First-principles data

| crystal | symmetry | system | lab value | functional | result |
|---|---|---|---|---|---|
| orthorhombic perovskite CuSeO3 | - | at 300 K | - | r²SCAN | cubic forces at classical thermal displacements percent of harmonic 16; four phonon percent of heat carrying phonons scattering 6; tunnelling percent of conductivity 6 |
| Ca2La2MgTi3O12 | P1 | - | La0.5Ca0.5Mg0.25Ti0.75O3 (alloy): static permittivity 43 (ceramic, at 5.5 GHz) | r²SCAN | static dielectric constant 113 |